DFT results

DFT-r2SCAN run on TmNiB₄ (Pbam, no. 55) finished: interband contribution to ε2 at 3 eV = 10, interband contribution to ε2 at 5 eV = 8.8
DFT-r2SCAN run on Ca₂Cu₂Ga (C2/c, no. 15) finished: interband contribution to ε2 at 3 eV = 4.8, interband contribution to ε2 at 5 eV = 5.3
r²SCAN+rVV10 run on La₂InSb₄ (P4̄m2, no. 115) finished: interband contribution to ε2 at 3 eV = 17, interband contribution to ε2 at 5 eV = 8.7
DFT-r2SCAN run on Y₂C₂Se (C2/c, no. 15) finished: interband contribution to ε2 at 3 eV = 7.3, interband contribution to ε2 at 5 eV = 6.1
DFT-r2SCAN run on Pt₂AuZn (R3̄m, no. 166) finished: interband contribution to ε2 at 3 eV = 11, interband contribution to ε2 at 5 eV = 6.7
DFT-r2SCAN run on MnCoAl₂ (P4/mmm, no. 123) finished: interband contribution to ε2 at 3 eV = 12, interband contribution to ε2 at 5 eV = 8.6
DFT-r2SCAN run on Ag₂Zn₇ (Cmcm, no. 63) finished: interband contribution to ε2 at 3 eV = 16, interband contribution to ε2 at 5 eV = 2.3
r²SCAN+rVV10 run on SnBiAs₂ (R3m, no. 160) finished: interband contribution to ε2 at 0.5 eV = 24, interband contribution to ε2 at 0.75 eV = 29, interband contribution to ε2 at 1 eV = 32, interband contribution to ε2 at 1.25 eV = 25, interband contribution to ε2 at 1.5 eV = 21, interband contribution to ε2 at 2 eV = 25
DFT-r2SCAN run on V₇Sn (I4/mmm, no. 139) finished: interband contribution to ε2 at 3 eV = 24, interband contribution to ε2 at 5 eV = 8.0
DFT-r2SCAN run on Pd₉Bi₂Sb (P4/mmm, no. 123) finished: interband contribution to ε2 at 0.5 eV = 37, interband contribution to ε2 at 0.75 eV = 23, interband contribution to ε2 at 1 eV = 22, interband contribution to ε2 at 1.25 eV = 19, interband contribution to ε2 at 1.5 eV = 30, interband contribution to ε2 at 2 eV = 33
DFT-r2SCAN run on VRu₂Rh₅ (Fmm2, no. 42) finished: interband contribution to ε2 at 3 eV = 26, interband contribution to ε2 at 5 eV = 7.2
DFT-r2SCAN run on ZrMn₂Si₂ (I4/mmm, no. 139) finished: interband contribution to ε2 at 3 eV = 12, interband contribution to ε2 at 5 eV = 11
DFT-r2SCAN run on Y2Zn2Sn (P4/mbm) finished: interband contribution to ε2 at 3 eV = 12, interband contribution to ε2 at 5 eV = 6.9
DFT-r2SCAN run on Ca₂ZnGa (P4/mmm, no. 123) finished: interband contribution to ε2 at 0.5 eV = 86, interband contribution to ε2 at 0.75 eV = 36, interband contribution to ε2 at 1 eV = 17, interband contribution to ε2 at 1.25 eV = 12, interband contribution to ε2 at 1.5 eV = 9.5, interband contribution to ε2 at 2 eV = 9.0
DFT-r2SCAN run on Mn7GeN2 (P4/mmm) finished: interband contribution to ε2 at 0.5 eV = 48, interband contribution to ε2 at 0.75 eV = 35, interband contribution to ε2 at 1 eV = 24, interband contribution to ε2 at 1.25 eV = 21, interband contribution to ε2 at 1.5 eV = 19, interband contribution to ε2 at 2 eV = 17
DFT-r2SCAN run on La₃Mg₂Pt₃In (Amm2, no. 38) finished: interband contribution to ε2 at 3 eV = 8.9, interband contribution to ε2 at 5 eV = 7.9
r²SCAN+rVV10 run on BaYbMgAs2 (Cmc21) finished: interband contribution to ε2 at 0.5 eV = 9.6, interband contribution to ε2 at 0.75 eV = 7.1, interband contribution to ε2 at 1 eV = 4.3, interband contribution to ε2 at 1.25 eV = 2.6, interband contribution to ε2 at 1.5 eV = 2.6, interband contribution to ε2 at 2 eV = 2.5
DFT-r2SCAN run on Mg₂Pd₃Cu (P4/mmm, no. 123) finished: interband contribution to ε2 at 3 eV = 7.9, interband contribution to ε2 at 5 eV = 4.8
DFT-r2SCAN run on Mg2Co3P (R-3m) finished: interband contribution to ε2 at 0.5 eV = 36, interband contribution to ε2 at 0.75 eV = 27, interband contribution to ε2 at 1 eV = 42, interband contribution to ε2 at 1.25 eV = 48, interband contribution to ε2 at 1.5 eV = 35, interband contribution to ε2 at 2 eV = 22
DFT-r2SCAN run on La8CoRu2 (C2/m) finished: interband contribution to ε2 at 3 eV = 13, interband contribution to ε2 at 5 eV = 5.5
DFT-r2SCAN run on Ba₂AlGe₂ (Ibam, no. 72) finished: interband contribution to ε2 at 3 eV = 10, interband contribution to ε2 at 5 eV = 6.8
DFT-r2SCAN run on Sc₃Cu₂Ge₄ (C2/m, no. 12) finished: interband contribution to ε2 at 0.5 eV = 37, interband contribution to ε2 at 0.75 eV = 32, interband contribution to ε2 at 1 eV = 24, interband contribution to ε2 at 1.25 eV = 22, interband contribution to ε2 at 1.5 eV = 23, interband contribution to ε2 at 2 eV = 21
DFT-r2SCAN run on La₂Pd₅Pt (Pbam, no. 55) finished: interband contribution to ε2 at 3 eV = 18, interband contribution to ε2 at 5 eV = 13
DFT-r2SCAN run on La₂Pd₄Al₃Si (P4̄m2, no. 115) finished: interband contribution to ε2 at 3 eV = 6.0, interband contribution to ε2 at 5 eV = 6.6